Computed values

PET-OMat-S (machine-learned potential) gives Ga₃NAs₂ (No. 156) an elastic constant C44 of 35.80 GPa, a Poisson's ratio (Hill average) of 0.287, a Vickers hardness (empirical estimate) of 5.383 GPa, a longitudinal speed of sound in a polycrystal of 4.759 km/s, a transverse speed of sound in a polycrystal of 2.601 km/s and an elastic Debye temperature of 320.3 K.